First-principles data

## In-Ga-Zn oxide (amorphous, 1:4:1 metal atomic ratio), In atom (neighbours O at 2.12, 2.13, 2.16 and 2.27 Å; H at 1.77 Å; nearest metal Ga at 3.17 Å; 1.77 Å from the defect) at an O vacancy holding two H (charge 0; as two H on metals; the missing O was bonded to 1 In, 1 Ga and 1 Zn; nearest metals Ga at 1.7 Å, Zn at 2.1 Å, In at 2.3 Å, Ga at 3.3 Å and Ga at 3.7 Å)
r2SCAN results
remark: such values missed their lab check, which had only other elements; a learned potential made the glass
quadrupole coupling constant C_Q of ¹¹⁵In: 322 MHz
quadrupole asymmetry parameter η: 0.67

## amorphous In-Ga-Zn oxide (In:Ga:Zn = 3:1:2), In atom (bonded to 6 O; to 5 O without the defect; 2.93 Å from the defect) at an O vacancy (charge +2; the missing O was bonded to 2 In, 1 Ga and 1 Zn; nearest metals In at 1.9 Å, Ga at 2.0 Å, In at 2.6 Å, In at 2.9 Å and Zn at 3.2 Å)
r2SCAN results
remark: such values missed their lab check, which had only other elements; a learned potential made the glass; includes a lasting rearrangement of the glass
quadrupole coupling constant C_Q of ¹¹⁵In: 205 MHz
quadrupole asymmetry parameter η: 0.43

## In-Ga-Zn oxide (amorphous, 3:1:1 metal atomic ratio), In atom (bonded to 6 O; 3.64 Å from the defect) at an O vacancy holding two H (charge +2; as one H on metal and a hydroxyl; the missing O was bonded to 2 In and 1 Ga; nearest metals Ga at 1.7 Å, In at 2.3 Å, In at 2.9 Å, In at 3.3 Å and Zn at 3.4 Å)
r2SCAN results
remark: such values missed their lab check, which had only other elements; a learned potential made the glass; includes a lasting rearrangement of the glass
quadrupole coupling constant C_Q of ¹¹⁵In: 82 MHz
quadrupole asymmetry parameter η: 0.68

## InGaZnO4 (amorphous), In atom (bonded to 5 O; 3.54 Å from the defect) at an O vacancy (charge +2; the missing O was bonded to 1 In, 1 Ga and 2 Zn; nearest metals Zn at 1.9 Å, Ga at 2.0 Å, Zn at 2.4 Å, In at 2.5 Å and Ga at 3.2 Å)
r2SCAN results
remark: such values missed their lab check, which had only other elements; a learned potential made the glass
quadrupole coupling constant C_Q of ¹¹⁵In: -181 MHz
quadrupole asymmetry parameter η: 0.52